DFT results

Q: What does r²SCAN give for Ti$_3$C$_2$Bi in P6$_3$/mmc?
A: The mean Bader basin volume (Ti) is 9.4 Å³, the mean Bader basin volume (C) is 13.9 Å³ and the mean Bader basin volume (Bi) is 27.6 Å³.

Task: estimate the r²SCAN+rVV10 shifted to the HSE06 gap result for Rb3YPu2Se6 in C2/m.
Answer: refractive index at long wavelengths 2.18, electronic permittivity 4.74, refractive index at 589 nm 2.28, birefringence at long wavelengths 0.162, birefringence at 589 nm 0.227 and onset of direct absorption at 1 per μm 2.72 eV

Task: estimate the r²SCAN+U result for Rb$_2$Np(PO$_4$)$_2$ in P$\bar{3}$.
Answer: electrons per atom (filled shells, P 3p) 1.0, band centre from the valence band top (filled shells, P 3p) -5.37 eV, electrons per atom (filled shells, O 2p) 5.0 and band centre from the valence band top (filled shells, O 2p) -3.11 eV

Task: estimate the r²SCAN+rVV10 result for Ba$_2$AuZrTe$_5$ in Cmc2$_1$.
Answer: states at Fermi level with spin-orbit coupling 0.35 per eV per atom

Task: estimate the r²SCAN+rVV10 result for PbSe4Tm2 in Pnma.
Answer: mean Bader basin volume (Pb) 25.0 Å³, mean Bader basin volume (Tm) 15.1 Å³ and mean Bader basin volume (Se) 32.6 Å³

Task: estimate the HSE result for K$_2$CmF$_6$ in Immm.
Answer: calculated least direct gap 2.40 eV and calculated band gap with spin-orbit coupling 2.34 eV

Q: What does r²SCAN+U give for AgCoF$_4$ in Cmmm?
A: The nearest neighbours (Co–F) is 1.83 Å and the nearest neighbours (Ag–F) is 2.39 Å.

Q: What does r²SCAN+rVV10 give for LiTl2NbS4 in Fddd?
A: The distance to the next valence band is 0.14 eV.